Computed values

| Crystal | System | Method | Remark | Result |
|---|---|---|---|---|
| otherwise H-covered Si(110) | band of the Si-H stretch of SiH3 bonded to Ge (2 modes per cell) at the reacting site after the step Si2H6(g) → SiH3* + SiH3* (at two bonded surface atoms (bare Ge and bare Ge)), 1.3 nm² cell | r2SCAN+rVV10 | not checked against measurements; this method's intensities are noisy on Si and Ge, and weak ones by twofold or more; the product may have lower forms | IR intensity per cell with the field normal to the surface 0.3 km/mol |
| α-cristobalite SiO2(101) with 4.9 single silanols per nm² | band of the O-H stretch of OH bonded to Hf (the lower in wavenumber of 2 such; one mode per cell) at the reacting site after the step Hf-O-H* + SiH3(NiPr2) → Hf-O-SiH3* + HNiPr2 (earlier: HfCl4 binds at O-H and loses Cl as HCl, then H2O replaces the grafted group's Cl with OH, releasing HCl (three times)), 1.6 nm² cell | PBEsol | not checked against measurements; the product may have lower forms; rough, from few k-points | total in-plane IR intensity per cell (both components added) 46 km/mol |